Compound & Symmetry & Case & Functional & Remark & Surface energy [J m⁻²] \\
\hline
CaRhGa$_3$(100) surface & I4mm, tetragonal & 12.6 Å film & DFT (LDA) & doubtful: it includes the strain energy of another functional's geometry & 1.21 \\
MnHgSe$_2$(11$\bar{2}$0) surface & R$\bar{3}$m, rhombohedral & 5.0 Å film & DFT (PBEsol) & - & 0.54 \\
hafnium(IV) sulfide (HfS$_2$) & Fd$\bar{3}$m, cubic & (001) surface, 12.8 Å film & hybrid DFT (HSE06) & - & 0.56 \\
Ca$_2$Sc$_2$Sb$_2$P(100) surface & I4/mmm, tetragonal & 4.8 Å film & MACE-MPA-0 (machine-learned potential) & - & 0.61 \\
MoGeSi(100) surface & P4/nmm, tetragonal & 3.4 Å film & DFT (LDA) & doubtful: it includes the strain energy of another functional's geometry & 2.21 \\
Al2VO5 & Cmcm & (001) surface, 9.6 Å film & PET-OMat-S (machine-learned potential) & - & 0.95 \\
MgZrZn$_2$(110) surface & P4/mmm, tetragonal & 4.4 Å film & DFT (LDA) & doubtful: it includes the strain energy of another functional's geometry & 1.54 \\
Ca$_5$Ag(100) surface & C2/m, monoclinic & 12.1 Å film & PBEsol+D3 & doubtful: it includes the strain energy of another functional's geometry & 0.63 \\